Computed values

We ran r2SCAN on K3BaMn6Ga2As8 [P-3m1] and found that its shear elastic modulus is 27 GPa and its tensile modulus is 66 GPa.
When Cu2Pt4SiB2S10 [Pmna] is calculated with r2SCAN, the Λ at κ_cum/κ_L = 0.5 (r2SCAN phonon BTE, 300 K) is 143.3 nm, the isotopically pure average lattice thermal conductivity at 300 K (r2SCAN, BTE) is 13.70 W m⁻¹ K⁻¹ and the 4-phonon to total scattering rate ratio for heat-carrying modes (phonon BTE, r2SCAN, 300 K) is 5.4 %.
When ordered Mg0.25Zn0.75Sb [P21] is calculated with HSE06, the calculated direct gap E_g^dir is 0.94 eV.
We ran r2SCAN on a (10-11) slab of Na2Li2Zn15 [R-3m] (different surface termination) and found that its vacuum work function is 3.87 eV.
When Li2CaSnGeTe4 [Cm] is calculated with r2SCANh, the calculated direct gap E_g^dir is 1.46 eV, the calculated band-gap energy (incl. SOC) is 1.36 eV, the ρ_calc is 4.90 g/cm³ and the formation energy with respect to competing phases is 59 meV per atom.
We ran r2SCAN on YRh(BO3)2 [R-3] and found that its total magnetic moment per atom is 0.00 μB/atom.
We ran r2SCAN+U on LiMnF3 [R3c] and found that its weak ferromagnetic magnetization μ_0M is 3.6 mT.
We ran Boltzmann equation in r2SCAN+U on Zn2NiSeO6 [C2/c] (remark: without scattering by spins) and found that its ratio of κ_ph along the most conductive direction to that along the least conductive (300 K, Boltzmann equation, r²SCAN+U) is 1.51, its smallest principal value of the lattice thermal conductivity tensor at 300 K from the Boltzmann transport equation with r²SCAN+U is 8.82 W m⁻¹ K⁻¹ and its r2SCAN+U direction-averaged lattice thermal conductivity κ_L at 300 K is 11.4 W m⁻¹ K⁻¹.
When ZrSnGe2Se6 [P312] is calculated with HSE06, the calculated direct gap E_g^dir is 1.41 eV.
When KBa2CrMo2O9 [P-3m1] is calculated with SCAN, the E_f is -2.60 eV/atom.
When YTc6Si2 [I4/mmm] is calculated with r2SCAN+rVV10, the cell volume per atom is 15.6 Å³ per atom.
We ran Boltzmann equation in r2SCAN on Th2Pa2O9 [P-3m1] (temperature: 300) and found that its BTE-calculated mean phonon thermal conductivity κ_ph at 300 K using the r²SCAN functional is 5.88 W m⁻¹ K⁻¹, its lattice thermal conductivity along the least conductive direction at 300 K (r2SCAN) is 4.22 W m⁻¹ K⁻¹, its lattice thermal conductivity anisotropy κ_max/κ_min at 300 K (r2SCAN) is 1.6, its mean relative phonon linewidth at 300 K (r2SCAN) is 2.5 % and its coherence fraction κ_C/(κ_P + κ_C) at 300 K from r2SCAN BTE calculations is 10.85 %.